First-principles data

Compound; Symmetry; Case; Functional; Remark; Result; experimental value
hexagonal LiCu₂Sn(11-20) surface; P6₃/mmc; -; r²SCAN; -; r2SCAN-calculated energy of nondissociative adsorption of CO₂ -0.72 eV; -
monoclinic SrLaO₂(O₂); Cm; (11-1)-oriented surface; HSE06, as a correction to r2SCAN+rVV10; -; "ionization energy (HSE06) 6.07 eV; EA (HSE06, most stable surface) 4.44 eV"; -
tetragonal CuAlGeTe₄; I-4; -; HSE06+D3; -; average volume per atom 28 Å³/atom; -
monoclinic TiNb₆Mo₃(10-2) surface; P2₁/m; -; the study of adsorption in HSE06 (starting from r2SCAN's structures); -; adsorption energy E_ads of H at the HSE06 level -1.092 eV; -
rhombohedral Sc₃SiTe₂; R-3m; -; r²SCAN; -; formation energy from the elements -1.2 eV/atom; -
monoclinic Hf₆C₅N; C2/m; neutral Va_N defect; r²SCAN; -; total magnetic moment difference (cell with one vacancy minus perfect cell) 0.00 μ_B; -
tetragonal Pr₃Si₂; P4/mbm; -; r²SCAN; "4f moments left out; the magnetic order is undecided"; "maximum on-site magnetic moment 0.13 μ_B; μ_0M_s 0.07 T; unsigned degree of spin polarisation at E_F 33 %"; -
triclinic PbMg₈Hg₃S₁₂; P1; -; r2SCANh; -; average volume per atom 24 Å³/atom; -
FeSi-type PdGa; -; -; LDA; -; magnetic moment 0.0 μB/atom; -
monoclinic ZrCrMn(010) surface; Pm; -; r²SCAN; -; E_surf 1.9 J m-2; -
orthorhombic digallium tritelluride (Ga₂Te₃); Imm2; -; HSE06; -; "calculated smallest valence-to-conduction band separation at the same k-point 1.15 eV; calculated SOC-corrected band gap 0.95 eV"; Ga2Te3 (sphalerite type, F-43m): band gap = 1.1 eV
spinel cadmium aluminum selenide; -; neutral Va_Se defect, in the selenium-rich limit; r2SCAN+rVV10; -; formation energy E_f 3.0 eV; -